TaCl* → Ta* + Cl* on Si-terminated TaSi₂(101̄2) with 5.2 Cl/nm² preadsorbed (slab cell with a surface area of 1.53 nm²) was studied in optB88-vdW//rev-vdW-DF2 (remark: the same calculation in rev-vdW-DF2 missed its lab check on clean surfaces' barriers; the barrier may be too high, as the path starts above the reactants' lowest state; the saddle has no imaginary mode on a rigid slab; the surface itself rearranges; the layer rearranges into a higher form than its reference, and a lower one may exist; the barrier may be too low, as DFT didn't follow the whole path), where its energy of the transition state less that on the clean surface, both relative to the gas equals 2.13 eV.
Within optB88-vdW//rev-vdW-DF2, HCHO(ad) → CH₂(ad) + O(ad) on Mo(110) with toluene precoverage 1.1 nm⁻² (slab cell with a surface area of 1.75 nm²) (remark: the same calculation in rev-vdW-DF2 missed its lab check on clean surfaces' barriers; the clean surface's cell may differ in width) is found to have an energy of the transition state less that on the clean surface, both relative to the gas of -0.02 eV.
the elementary step SiHCl₃* → SiCl₃* + H* on the Pt-precovered (17.7 per nm²) Si-terminated PtSi(011) surface, axes b < a < c (slab cell with a surface area of 1.58 nm²) was studied in RPBE//rev-vdW-DF2 (remark: the clean surface was searched harder than the layer; the saddle is mainly another motion than the bond's breaking; it binds differently on the clean surface), where its energy of the transition state less that on the clean surface, both relative to the gas equals -0.23 eV.
the reaction Ru(CH2CHCHCH2)(PhEt)* + O* → Ru(cyclo[C(CHCH3)CHCHCHCHCH])(CH2CHCHCH2)* + OH* on Ru(0001) precovered with 7.5 O per nm² (1.59 nm² cell, PhEt: ethylbenzene) was studied in rev-vdW-DF2 (remark: this method missed its lab check on clean surfaces' barriers; the barrier may be far too high, as the path may not begin at the reactant's lowest pose; the barrier may be too low, as DFT didn't follow the whole path; the clean surface's cell may differ in width), where its energy of the transition state less that on the clean surface, both relative to the gas equals 1.34 eV.